| Crystal | Symmetry | System | Method | Remark | Result |
|---|---|---|---|---|---|
| Pt8GeSi7 | Pm | - | DFT (r2SCAN) | - | mean distance from the Pt site to its 10 nearest neighbours 2.691 Å |
| Al3AsSb2 | P3m1 | - | PET-OMat-S (machine-learned potential) | - | volume 27.9 Å³/atom |
| GeZrO4 | P-4m2 | - | WC | doubtful: it includes the strain energy of another functional's geometry | formation energy -2.37 eV/atom |
| AlGa5N6 | P31m | +1.5% biaxial strain in the (0001) plane | DFT (r2SCAN) | - | static dielectric constant 9.9 |
| HfGeSi2O8 | I-4m2 | -3% biaxial strain in the (001) plane, other dimensions held | DFT-PBEsol | - | electron effective mass 0.40 m_e |
| ordered WS1.5Se0.5 | P3m1 | - | HSE06@PBE | - | calculated smallest direct gap 2.004 eV |
| Cu3Rb2S4 | Fmmm | - | DFT-PBEsol | - | volume 23.2 Å³/atom |
| NbTaHf2C4 | C2/m | - | MACE-MPA-0 (machine-learned potential) | - | shear modulus (Hill average) 213.2 GPa; Young's modulus (Hill average) 523.4 GPa; Poisson's ratio (Hill average) 0.227; longitudinal speed of sound in a polycrystal 7.122 km/s; transverse speed of sound in a polycrystal 4.231 km/s; elastic Debye temperature 612.1 K |
| Al2Ta3C3Si2 | R3m | - | SevenNet-0 (machine-learned potential) | - | volume 13.1 Å³/atom |
| NbTi3C4 | P-43m | -2% uniaxial strain along [110] | SevenNet-l3i5 (machine-learned potential) | - | volume 13.4 Å³/atom |
| YInSi2O7 | C2 | -1% uniaxial strain along [001] | DFT-PBE | - | longest distance from In to its first shell of neighbours 2.220 Å; mean transverse strain 0.334 % |
| AlGa2In2As5 | R3m | - | PET-MAD-S 1.6 (machine-learned potential) | - | formation energy -0.43 eV/atom |
| Al4TeSe2S | P3m1 | +1.5% biaxial strain in the (0001) plane | PBE+D3(BJ) | without LO-TO splitting | highest zone-center phonon 454 cm-1 |
| K2BaMgP2O8 | P-3m1 | - | TPSS | - | calculated band gap 5.75 eV |
| B4 zinc oxide | - | -1.5% biaxial strain in the (0001) plane | DFT-PBEsol | - | lowest optical phonon at the zone centre (negative if imaginary) 83.34 cm⁻¹ |
| Ca2TiSiO6 | Fm-3m | +2.4% uniaxial strain along [001] | DFT (LDA) | - | energy relative to the unstrained cell 5.664 meV/atom; uniaxial stress, positive in tension 7.487 GPa |